Simulation summary

compound  space group  system  method  calculated bandgap energy [eV]  measured
P1 Rh1 S1  P2₁3, No. 198  same cell size and shape as RhPSe  HSE06  1.99  -
Hf3 N4  R3̄m, No. 166  -  HSE06  1.98  Hf3 N4 (cubic Th3P4 type, I-43d): band gap = 1.8 eV (nearly direct; spectroscopy combined with theory, soft X-ray spectroscopy)